1. GeAsTe (Pnna), temperature: 300: r2SCAN+rVV10 lattice contribution to the c-axis thermal conductivity at 300 K from Boltzmann transport theory at the r2SCAN level 0.54 W m⁻¹ K⁻¹
2. Sr2LaBiAlO4 (P4/nmm): r2SCAN average volume per atom 17.9 Å^3/atom